DFT results

Zn3Sc2O6 (zinc scandium oxide) in R3m was studied in r2SCAN+rVV10, where its volume per atom equals 12.0 Å^3/atom.

ordered Sn0.25Si0.75 in R-3m was studied in hybrid DFT (HSE06), where its volume per atom equals 23.4 Å^3/atom.